Computed values

Within r²SCAN+rVV10, the (010) facet of Ti2HfCN2 (No. 71) (d_slab = 8.8 Å) (remark: doubtful: it includes the strain energy of another functional's geometry) is found to have a γ_surf of 1.82 J/m².
Within DFT-PBE, the (110) surface of TaNb3 (Fm-3m) (6.9 Å film) (remark: doubtful: it includes the strain energy of another functional's geometry) is found to have a γ_surf of 2.15 J/m².
The (11-20) facet of InBPSb (No. 156) (d_slab = 5.8 Å) was studied in PET-OMat-S+D3(BJ) (machine-learned potential), where its γ_surf equals 0.76 J/m².
The (100) surface of Si3CGe2 (Imm2) (5.4 Å film) was studied in DFT-PBE (remark: doubtful: it includes the strain energy of another functional's geometry), where its γ_surf equals 1.12 J/m².
The (101) facet of anti-ThCr2Si2-type Ce2BiO2 (d_slab = 7.7 Å) was studied in DFT-PBE, where its γ_surf equals 0.80 J/m².
Within PET-OMat-S (machine-learned potential), the (110) facet of beta-LiAl (No. 227) (d_slab = 20.2 Å) is found to have a γ_surf of 0.72 J/m².
Within DFT (LDA), the (010) facet of SnHfS3 (No. 62) (d_slab = 7.4 Å) is found to have a γ_surf of 0.70 J/m².
Within DFT-PBEsol, the (110) surface of CoNi2Cu3 (Pmmm) (8.2 Å film) (remark: doubtful: it includes the strain energy of another functional's geometry) is found to have a γ_surf of 2.34 J/m².
Within DFT-PBE, the (010) facet of SnGeSiN4 (No. 11) (d_slab = 4.7 Å) is found to have a γ_surf of 1.85 J/m².
The (010) facet of SrGa2Al2 (No. 12) (d_slab = 8.8 Å) was studied in DFT-PBEsol, where its γ_surf equals 0.85 J/m².
Within PET-OMat-S (machine-learned potential), the (10-10) surface of breithauptite (NiSb) (P63/mmc) (13.7 Å film) is found to have a γ_surf of 0.89 J/m².
The (010) facet of RuRhCoAl3 (No. 38) (d_slab = 8.3 Å) was studied in MACE-MPA-0 (machine-learned potential), where its γ_surf equals 2.20 J/m².
Within DFT-PBE, the (11-20) facet of KTiSe2 (No. 160) (d_slab = 7.5 Å) (remark: doubtful: it includes the strain energy of another functional's geometry) is found to have a γ_surf of 0.14 J/m².
Within DFT-PBE, the (0001) facet of β-Sn3N4 (No. 176) (d_slab = 8.7 Å) is found to have a γ_surf of 1.53 J/m².
Within DFT-r2SCAN, the (010) surface of marcasite-type OsP2 (Pnnm) (17.7 Å film) is found to have a γ_surf of 2.00 J/m².
Within RPBE, the (100) facet of TaNbAsP (No. 44) (d_slab = 6.7 Å) (remark: doubtful: it includes the strain energy of another functional's geometry) is found to have a γ_surf of 2.19 J/m².
Within MACE-MPA-0 (machine-learned potential), the (110) facet of L10 NiMn (No. 123) (d_slab = 8.2 Å) is found to have a γ_surf of 1.70 J/m².
The (010) facet of Au3Ag (No. 12) (d_slab = 4.3 Å) was studied in DFT-PBEsol, where its γ_surf equals 1.28 J/m².
Within DFT-PBEsol, the (001) facet of SrPtIn2 (No. 63) (d_slab = 15.7 Å) is found to have a γ_surf of 1.01 J/m².
The (110) facet of Cs2TiCl4Br2 (No. 44) (d_slab = 18.0 Å) was studied in SevenNet-0+D3(BJ) (machine-learned potential), where its γ_surf equals 0.14 J/m².
Within SevenNet-0 (machine-learned potential), the (010) facet of HfZrCN (No. 11) (d_slab = 4.9 Å) is found to have a γ_surf of 2.81 J/m².
The (100) facet of MnP-type NiSi (d_slab = 5.1 Å) was studied in DFT-PBE, where its γ_surf equals 2.04 J/m².
Within DFT-PBEsol, the (001) facet of Co2AlBi (No. 4) (d_slab = 5.0 Å) (remark: doubtful: it includes the strain energy of another functional's geometry) is found to have a γ_surf of 1.11 J/m².
The (010) facet of PtNiGeSi (No. 11) (d_slab = 3.6 Å) was studied in PET-OMat-S (machine-learned potential), where its γ_surf equals 0.95 J/m².